First-principles data

smithsonite (zinc carbonate) (biaxially strained by +1.5% in the (0001) plane) was studied in MACE-MPA-0 (machine-learned potential), where its E_strain equals 3.442 meV per atom and its avg. in-plane stress (+ = tension) equals 3.673 GPa.
HfNbO4 (space group P-4m2) (-4.5% uniaxial strain along [100]) was studied in DFT-PBEsol, where its V/N equals 10 Å³/atom.